crystal & system & method & ⟨d(Si–N)⟩ over 4 N neighbors of the defect Si [Å] & ⟨d(Be–N)⟩ over 3 N neighbors of the defect Be [Å] \\
\hline
2H-aluminum nitride & (Be$_{\mathrm{Al}}$ + Si$_{\mathrm{Al}}$) complex, defect charge 0, C1 point symmetry & RPBE at r2SCAN's lattice & 1.782 & 1.794 \\